r2SCAN+rVV10 predicts that ZnAl<sub>2</sub>TaS<sub>6</sub> [#166] has a net magnetic moment of 0.03 μB/atom.
DFT-r2SCAN predicts that V<sub>3</sub>Cr<sub>5</sub>Ag<sub>2</sub> [#99] (remark: the magnetic order is undecided) has a net magnetic moment of 0.00 μB/atom.
r2SCAN+rVV10 gives ScCrTaO7 [P1] a formation energy of -2.78 eV/atom.
DFT-r2SCAN gives ScCo<sub>4</sub>Be<sub>8</sub> [#139] a largest atomic moment of 1.34 μB, a magnetisation of 0.00 T, a size of the spin polarisation at Fermi level of 0.00 % and a lead of parallel spins over the best other order of -53 meV per magnetic atom.
a learned potential, on a structure that the potential relaxed and DFT didn't gives SbSe<sub>2</sub> [#12] a volume by a learned potential, on a structure that it relaxed and DFT didn't of 25.60 Å³ per atom, a formation energy by a learned potential, on a structure that it relaxed and DFT didn't of -0.220 eV per atom and an energy above rivals by a learned potential, on a structure that it relaxed and DFT didn't of 17 meV per atom.
DFT-r2SCAN predicts that Mo<sub>3</sub>Fe<sub>2</sub> [#83] has a shear modulus of 68 GPa and a Young's modulus of 184 GPa.
DFT-r2SCAN predicts that Mg<sub>6</sub>CoFe<sub>16</sub>CrO<sub>31</sub>N [#1] has a largest atomic moment of 3.91 μB, a magnetisation of 0.98 T and a lead of parallel spins over the best other order of -184 meV per magnetic atom.
r2SCAN+U gives CaMnTc2O6 [P42/nmc] a bulk modulus of 204 GPa.
DD-r2SCANH with spin-orbit coupling gives Li<sub>2</sub>InGaSe<sub>4</sub> [#82] an excess of the least direct gap over the band gap by DD-r2SCANH of 0.00 eV.
GW (G0W0@HSE06) predicts that Cs(N2O3)(NO3) [P1] has a theoretical band gap of 5.69 eV.
r2SCAN+rVV10 gives HfRuTaO<sub>7</sub> [#33] a theoretical band gap of 0.79 eV.
DFT-r2SCAN predicts that Y<sub>8</sub>MnFe<sub>4</sub>Sc<sub>3</sub>O<sub>24</sub> [#9] has a largest atomic moment of 3.88 μB, a magnetisation of 0.00 T and a lead of parallel spins over the best other order of -161 meV per magnetic atom.
G0W0 with spin-orbit coupling gives AgNbO3 [R-3] a theoretical band gap of 3.88 eV. When AgNbO3 (phase not stated) is measured, the band gap is 2.9 eV.
DFT-r2SCAN gives AlPO<sub>4</sub> (aluminium phosphate) [#12] a bulk modulus of 189 GPa. Experimentally, AlPO4 (berlinite, P3121) has a bulk modulus of 29.3 GPa (298 K, adiabatic, constant electric field).
r2SCAN+rVV10 predicts that the (100) face of MgPo (magnesium polonide) [#216] has a surface energy of 0.47 J/m2.
r2SCAN+rVV10 gives Na<sub>3</sub>MoO<sub>4</sub>F [#62] a formation energy of -2.40 eV/atom.
DFT-r2SCAN gives Hf<sub>3</sub>O<sub>5</sub> [#4] a density of 10.56 g/cm³, an energy above competing phases of 51 meV/atom and a cohesive energy of 7.68 eV/atom.
r2SCAN+rVV10 predicts that GeWO<sub>5</sub> [#2] has a formation energy of -2.09 eV/atom.
DFT-r2SCAN predicts that Ca<sub>2</sub>Si (dicalcium silicide) [#129] has a shear modulus of 20 GPa and a Young's modulus of 50 GPa.
r2SCAN+rVV10 gives Sn3O5Te [Pmn21] a density of 6.86 g/cm³, an energy above competing phases of 125 meV/atom, a cohesive energy of 4.55 eV/atom and a states at Fermi level of 0.15 per eV per atom.
r2SCAN+DMFT at 600 K with a fixed double counting, paramagnetic gives FePd<sub>6</sub>Au [#225] (double counting: fixed, bands: r2scan, kelvin: 600) a paramagnet's gap by DMFT of 0.0 eV, a paramagnet's largest lasting local moment along one axis by DMFT of 3.23 μB and a largest instantaneous local moment along one axis by DMFT of 3.32 μB.
DFT-r2SCAN gives Pr<sub>4</sub>RuPt<sub>7</sub> [#166] (remark: 4f moments left out) a net magnetic moment of 0.00 μB/atom.
DFT-r2SCAN gives Hf<sub>6</sub>CrMn<sub>3</sub>Ga<sub>2</sub>N<sub>2</sub> [#74] a density of 11.24 g/cm³, an energy above competing phases of 1 meV/atom, a cohesive energy of 5.57 eV/atom and a states at Fermi level of 0.43 per eV per atom.
r2SCAN+rVV10 gives AgTaSb<sub>2</sub>S<sub>6</sub> [#14] a net magnetic moment of 0.00 μB/atom.
DFT-r2SCAN gives In2HfO5 [P21/c] a formation energy of -2.47 eV/atom.
DFT-HSE06 predicts that LiCu<sub>3</sub>Mn<sub>5</sub>O<sub>12</sub> [#24] has a theoretical band gap of 0.89 eV.
DFT-r2SCAN gives Pt<sub>3</sub>RhO<sub>5</sub> [#1] a largest atomic moment of 0.75 μB, a magnetisation of 0.00 T, a size of the spin polarisation at Fermi level of 0.00 % and a lead of parallel spins over the best other order of -5 meV per magnetic atom.
DFT-r2SCAN gives Ta<sub>2</sub>As<sub>3</sub> [#12] a theoretical band gap of 0.00 eV.
DFT-r2SCAN gives V<sub>3</sub>GaC<sub>2</sub> [#194] a net magnetic moment of 0.00 μB/atom.
r2SCAN+rVV10 predicts that Mn<sub>2</sub>VTe<sub>5</sub> [#1] has a density of 6.44 g/cm³, an energy above competing phases of 22 meV/atom, a cohesive energy of 3.53 eV/atom and a states at Fermi level of 0.39 per eV per atom.
DFT-HSE06 gives RbCdAs [#129] a theoretical band gap of 0.83 eV.
r2SCAN+rVV10 gives Ba<sub>4</sub>Bi<sub>2</sub>O [#107] a density of 6.29 g/cm³, an energy above competing phases of -60 meV/atom and a cohesive energy of 4.14 eV/atom.